| formula | space group | case | method | remark | result |
|---|---|---|---|---|---|
| AlCu | C2/m, no. 12 | Cl at a vacancy of Al near Al on Cu's site, replacing one 2a Cu atom, cell with β = 125° | LAK + defect scattering theory | not checked against measurements | direction-averaged residual resistivity per atomic percent in the dilute limit 17.7 μΩ cm per at.% |
| Al3Ta | I4/mmm | interstitial N next to a vacancy of Al, vacancy on the 2b Al site, D022 structure | RPBE + defect scattering theory | not checked against measurements; only the initial slope, as a whole at.% may add far less; may not be converged with the cell's size; spin-orbit coupling would change it | direction-averaged residual resistivity per atomic percent in the dilute limit 64.8 μΩ cm per at.% |
| CaSi | Cmcm, no. 63 | interstitial C complexed with a Ca vacancy defect, in a hole beside the vacant site | RPBE + defect scattering theory | not checked against measurements | direction-averaged residual resistivity per atomic percent in the dilute limit 69.7 μΩ cm per at.% |
| CoSi2 | Fm-3m | interstitial Ta next to a vacancy of Co, in a hole beside the vacant site | LAK + defect scattering theory | not checked against measurements; probably only metastable against splitting into two defects | residual resistivity per atomic percent in the dilute limit 19.1 μΩ cm per at.% |
| Al2Ti | Cmmm, no. 65 | interstitial N complexed with an Al vacancy defect, vacancy on the 2b Al site, with the a axis shorter than b | r²SCAN + defect scattering theory | not checked against measurements | direction-averaged residual resistivity per atomic percent in the dilute limit 22.2 μΩ cm per at.%; a-axis residual resistivity per atomic percent in the dilute limit 14.4 μΩ cm per at.%; b-axis residual resistivity per atomic percent in the dilute limit 21.2 μΩ cm per at.%; out-of-plane (c-axis) residual resistivity per at.%, dilute limit 31.1 μΩ cm per at.% |
| Al3Ti | I4/mmm, no. 139 | interstitial O complexed with an Al vacancy defect, vacancy on the 2b Al site, in a hole beside the vacant site, D022 structure | PBEsol + defect scattering theory | not checked against measurements | direction-averaged residual resistivity per atomic percent in the dilute limit 19.4 μΩ cm per at.% |
| PdSi | Pnma, no. 62 | one excess Si atom, having taken the site of one Pd, which it pushed off | RPBE + defect scattering theory | not checked against measurements; less reliable, as a host atom has left its site | direction-averaged residual resistivity per atomic percent in the dilute limit 38.9 μΩ cm per at.% |
| HfSi2 | Cmcm | interstitial N next to a vacancy of Hf | RPBE + defect scattering theory | not checked against measurements | direction-averaged residual resistivity per atomic percent in the dilute limit 72.8 μΩ cm per at.% |
| Al6Re | Cmcm, no. 63 | interstitial Cl | RPBE + defect scattering theory | not checked against measurements; only the initial slope, as a whole at.% may add far less; a host atom left its site as it relaxed | direction-averaged residual resistivity per atomic percent in the dilute limit 46.5 μΩ cm per at.% |
| Au | Fm-3m, no. 225 | interstitial C complexed with the vacancy | LAK + defect scattering theory | - | residual resistivity per atomic percent in the dilute limit 10.7 μΩ cm per at.% |
| SiZr | Cmcm, no. 63 | interstitial O complexed with a Zr vacancy defect | r²SCAN + defect scattering theory | not checked against measurements | direction-averaged residual resistivity per atomic percent in the dilute limit 72.2 μΩ cm per at.%; a-axis residual resistivity per atomic percent in the dilute limit 87.8 μΩ cm per at.%; b-axis residual resistivity per atomic percent in the dilute limit 74.8 μΩ cm per at.%; out-of-plane (c-axis) residual resistivity per at.%, dilute limit 54.1 μΩ cm per at.% |
| Pd2Al3 | P-3m1 | N at a vacancy of Pd near Pd on Al's site, replacing one 1a Al atom | RPBE + defect scattering theory | not checked against measurements; probably only metastable against splitting into two defects | direction-averaged residual resistivity per atomic percent in the dilute limit 39.5 μΩ cm per at.% |
| Al3Cu2 | P-3m1, no. 164 | interstitial N complexed with an Al vacancy defect, vacancy on the 2d Al site, in a hole beside the vacant site | r²SCAN + defect scattering theory | not checked against measurements; only metastable, as the same atoms are lower as a pair | direction-averaged residual resistivity per atomic percent in the dilute limit 37.5 μΩ cm per at.%; a-axis residual resistivity per atomic percent in the dilute limit 33.9 μΩ cm per at.%; out-of-plane (c-axis) residual resistivity per at.%, dilute limit 44.7 μΩ cm per at.% |
| AlCu3 | Pmmn, no. 59 | interstitial O complexed with a Cu vacancy defect, vacancy on the 2b Cu site, with the a axis shorter than b | PBEsol + defect scattering theory | not checked against measurements | direction-averaged residual resistivity per atomic percent in the dilute limit 12.4 μΩ cm per at.% |
| Al5W | P6322 | interstitial O next to a vacancy of W | PBEsol + defect scattering theory | not checked against measurements; only the initial slope, as a whole at.% may add far less | direction-averaged residual resistivity per atomic percent in the dilute limit 119 μΩ cm per at.% |
| CaSi2 | R-3m, no. 166 | interstitial O complexed with a Ca vacancy defect, in a hole beside the vacant site | LAK + defect scattering theory | not checked against measurements; probably only metastable against splitting into two defects | direction-averaged residual resistivity per atomic percent in the dilute limit 88.4 μΩ cm per at.% |
| Al3Ni5 | Cmmm, no. 65 | O at a vacancy of Ni near Ni on Al's site, replacing one 2b Al atom, with the a axis shorter than b | PBEsol + defect scattering theory | not checked against measurements; probably only metastable against splitting into two defects; another form has nearly the same energy; it's magnetic in only some functionals | direction-averaged residual resistivity per atomic percent in the dilute limit 40.4 μΩ cm per at.% |
| Al3Sc | Pm-3m, no. 221 | interstitial N complexed with a Sc vacancy defect | LAK + defect scattering theory | not checked against measurements | residual resistivity per atomic percent in the dilute limit 24.0 μΩ cm per at.% |